{"compound": "monoclinic C8H7NS", "space_group": "P2_1", "method": "r²SCAN+rVV10", "shortest C–H bond length [Å]": 1.08, "shortest C–N bond length [Å]": 1.16, "distance between nearest carbon atoms [Å]": 1.39, "shortest C–S bond length [Å]": 1.67}
{"compound": "orthorhombic HfZr2NiCu2In3", "space_group": "Amm2", "method": "r²SCAN", "shortest Cu–In bond length [Å]": 2.58, "shortest Ni–In bond length [Å]": 2.65, "shortest Hf–Ni bond length [Å]": 2.76, "shortest Zr–Ni bond length [Å]": 2.81}
{"compound": "orthorhombic Ba4Al3Si", "space_group": "Pmm2", "method": "r²SCAN", "shortest Al–Si bond length [Å]": 2.67, "distance between nearest aluminum atoms [Å]": 2.68, "shortest Ba–Al bond length [Å]": 3.49}
{"compound": "tetragonal ScTi4Ni5", "space_group": "P4/mmm", "method": "r²SCAN", "shortest Ti–Ni bond length [Å]": 2.49, "shortest Sc–Ni bond length [Å]": 2.86}
{"compound": "monoclinic C8H14N4O4S2Zn", "space_group": "C2/c", "method": "r²SCAN+rVV10", "shortest N–H bond length [Å]": 1.01, "shortest C–H bond length [Å]": 1.08, "shortest C–O bond length [Å]": 1.24, "shortest C–N bond length [Å]": 1.33, "shortest C–S bond length [Å]": 1.74, "shortest Zn–O bond length [Å]": 1.98}
{"compound": "orthorhombic Ba6AsS4", "space_group": "Cmcm", "method": "r²SCAN+rVV10", "shortest Ba–S bond length [Å]": 3.13, "shortest Ba–As bond length [Å]": 3.31}
{"compound": "orthorhombic CsK3Br4", "space_group": "Cmmm", "method": "r²SCAN+rVV10", "shortest K–Br bond length [Å]": 3.23, "shortest Cs–Br bond length [Å]": 3.49}
{"compound": "monoclinic Ba5Ga2Ge7", "space_group": "C2/m", "method": "r²SCAN", "shortest Ga–Ge bond length [Å]": 2.46, "distance between nearest germanium atoms [Å]": 2.58, "shortest Ba–Ge bond length [Å]": 3.37, "shortest Ba–Ga bond length [Å]": 3.40}
{"compound": "orthorhombic CaU2O6", "space_group": "Immm", "method": "r²SCAN+U", "shortest U–O bond length [Å]": 2.17, "shortest Ca–O bond length [Å]": 2.36}
{"compound": "monoclinic Pd5Pt2Cu4", "space_group": "C2/m", "method": "r²SCAN", "distance between nearest copper atoms [Å]": 2.62, "shortest Pd–Cu bond length [Å]": 2.63, "shortest Pt–Cu bond length [Å]": 2.63}
{"compound": "monoclinic Y4Ru2In5", "space_group": "P2/m", "method": "r²SCAN", "shortest Y–Ru bond length [Å]": 2.76, "shortest Ru–In bond length [Å]": 2.82, "distance between nearest indium atoms [Å]": 2.98}
{"compound": "tetragonal Y2ScZnN", "space_group": "P4/mmm", "method": "r²SCAN", "shortest Sc–N bond length [Å]": 2.18, "shortest Y–N bond length [Å]": 2.40, "shortest Y–Zn bond length [Å]": 3.24}